DFT results

1. ordered Ga$_{0.5}$Al$_{0.5}$As (space group #8), Al$_{Ga}^{0}$ (site 1 of 2), 32-atom simulation cell: HSE06@PBE calculated maximum bandgap in the neighbourhood of the Fermi energy 1.727 eV, calculated E$_{LUMO}$ − E$_{HOMO}$ 1.727 eV
2. ordered In$_{0.75}$Al$_{0.25}$As (space group #8): HSE06@PBE calculated band-gap energy 1.01 eV